Simulation summary

BaSnHf$_2$O$_6$ (P4/mmm, no. 123)
functional: r2SCAN
calculated smallest direct gap: 3.505 eV

ScGaAl2N4 (P3m1), +1.5% biaxial strain in the (0001) plane
functional: GW (G₀W₀@PBEsol)
calculated smallest direct gap: 4.346 eV